First-principles data

r²SCAN+rVV10 gives a W(100) [Im-3m]/Co2Si(100) [Pnma] junction a work of separation W_sep of 6.57 J/m2, a shortest film–substrate distance of 2.33 Å and a Φ(W) − Φ(Co2Si) of 0.252 eV.

r²SCAN+rVV10 gives a PbClF(001) [P4/nmm]/Ge(100) [Fd-3m] junction, coincidence cell 3 a work of separation W_sep of 0.412 J/m2, a shortest film–substrate distance of 2.54 Å and an interface dipole potential of 0.264 eV.

r²SCAN+rVV10 gives a Sb2Te3(0001) [R-3m]/TlInS2(0001) [P63/mmc] junction a work of separation W_sep of 0.249 J/m2, a shortest film–substrate distance of 3.48 Å and an interface dipole potential of 0.390 eV.

r²SCAN+rVV10 gives a TmOI(001) [P4/nmm]/ZnO(11-20) [P63mc] junction a work of separation W_sep of 0.474 J/m2, a shortest film–substrate distance of 2.97 Å and an interface dipole potential of -1.06 eV.

r²SCAN+rVV10 predicts that a HoRh(110) [Pm-3m]/CdTe(110) [F-43m] junction has a shortest film–substrate distance of 2.60 Å and an interface dipole potential of -0.376 eV.

r2SCAN gives delafossite CuAlO2 (No. 166) (face: (0 0 1)) a surface energy of the most stable (001) termination of 2.25 J/m2 and a Φ_(001) (most stable termination) of 6.82 eV.

r²SCAN+rVV10 gives a Zr3GeO8(001) [I-42m]/NdN(100) [Fm-3m] junction a work of separation W_sep of 2.07 J/m2, a shortest film–substrate distance of 2.05 Å and an interface dipole potential of 2.16 eV.

HSE06+SOC gives the In0.9375Al0.0625As0.3125P0.6875/ZnTe heterojunction (substrate: InAs0.5P0.5(110)) (remark: this method failed a lab check: barrier for electrons) a conduction band step from In0.9375Al0.0625As0.3125P0.6875 to ZnTe of 1.30 eV.

r²SCAN+rVV10 predicts that P4/nmm LaOCl(001) on Pnma Sb2Se3(101) has a work of separation W_sep of 0.226 J/m2, a shortest film–substrate distance of 3.27 Å and an interface dipole potential of 0.401 eV.

r²SCAN+rVV10 gives a PtCoO2(01-12) [R-3m]/BaSe(100) [Fm-3m] junction a shortest film–substrate distance of 2.61 Å and an interface dipole potential of 1.62 eV.

r2SCAN gives CsSc4Zr8N15 (No. 12) an energy released on reaction with solid Cu of 0.00 eV per Cu atom and a first-step mass gain due to Cu uptake of 0.0 %.

r²SCAN+rVV10 with HSE06 band edges predicts that the RbCl(100) [Fm-3m]/CaO(100) [Fm-3m] heterojunction has a valence band step from CaO to RbCl of -2.49 eV and a conduction band step from CaO to RbCl of -1.51 eV.